Ca at the Cu(111)/β-Si₃N₄(0001) coincidence interface, substitutional on Cu (0.2 Å from the interface plane, one solute per 0.50 nm²), 9:1 commensurate cells, misorientation 0°, Si₃N₄ strains -0.3% and -0.3%
functional: r²SCAN
remark: not checked against measurements; an idealized interface, with no sites tried inside the Si3N4; the solute relaxes over 1 Å off that site
energy of the segregated solute minus that of the solute on a substitutional site in bulk Cu: -1.55 eV

V at the coincidence interface of Cu(111) with N-terminated TiN(111), substituting for Cu 0.2 Å from the interface plane, one solute atom per 0.66 nm², matched at 4:3 surface cells, rotated by 30°, TiN strained by -2.4% and -2.4%
functional: r²SCAN
remark: not checked against measurements; an idealized interface, with no sites tried inside the TiN; the two sides sheared, so it depends on the coverage
energy of the segregated solute minus that of the solute on a substitutional site in bulk Cu: -2.06 eV

palladium solute at the Σ11[1-10](332) symmetrical tilt grain boundary in face-centered cubic copper, Cu substitutional site, 0.7 Å off the boundary plane, 1 solute/1.20 nm²
functional: r²SCAN
remark: this method missed its lab check
energy of the segregated solute minus that of the solute on a substitutional site in bulk Cu: -0.10 eV

Al at the coincidence interface of Cu(111) with two sheets of 2H-MoS2, solute coverage 1 atom per 1.04 nm², 19:12 coincidence cell, 6.6° rotation, MoS₂ strained -0.2% and -0.2%
functional: RPBE+D4
remark: not checked against measurements; an idealized interface, with no sites tried inside the MoS2
segregation energy at the preferred site with respect to the substitutional position in bulk Cu (negative = exothermic): 0.04 eV

W at the Cu(111)/Ta₂N(0001) coincidence interface (trigonal Ta₂N, Ta-terminated), solute coverage 1 atom per 0.72 nm², 13:9 coincidence cell, 13.9° rotation, Ta₂N strained -1.2% and -1.2%
functional: r²SCAN
remark: not checked against measurements; an idealized interface, with no sites tried inside the Ta2N
segregation energy at the preferred site with respect to the substitutional position in bulk Cu (negative = exothermic): -1.13 eV

Br segregated to the coincidence interface between Cu(111) and Ru(0001), one solute atom per 0.72 nm², with Ru strained -2.7% and -2.7% to fit a 13:12 surface-cell match at 16.1° rotation
functional: RPBE
remark: not checked against measurements; an idealized interface, with no sites tried inside the Ru
segregation energy at the preferred site with respect to the substitutional position in bulk Cu (negative = exothermic): -0.41 eV

Pt at the Cu/TaN coincidence phase boundary, (111) plane of Cu against the N-terminated (0001) plane of WC-type TaN, solute replacing the most compressed Cu atom, one per 0.66 nm², 4:3 surface-cell coincidence, 30° rotation, strain on TaN -0.6% and -0.6%
functional: r²SCAN
remark: not checked against measurements; an idealized interface, with no sites tried inside the TaN
energy of the segregated solute minus that of the solute on a substitutional site in bulk Cu: 0.69 eV

W at the Cu(111)/3C-SiC(111) coincidence interface with Si-terminated SiC, solute coverage 1 atom per 0.72 nm², 13:9 coincidence cell, 13.9° rotation, SiC strained -1.4% and -1.4%
functional: r²SCAN
remark: not checked against measurements; an idealized interface, with no sites tried inside the SiC
segregation energy at the preferred site with respect to the substitutional position in bulk Cu (negative = exothermic): -1.16 eV